Calculated properties

r²SCAN gives LaAsN2 (P2_1/c, no. 14) a net magnetic moment μ of 0.00 μB/atom. r²SCAN gives Nb5Pd5Te2 (P-4m2, no. 115) a net magnetic moment μ of 0.00 μB/atom.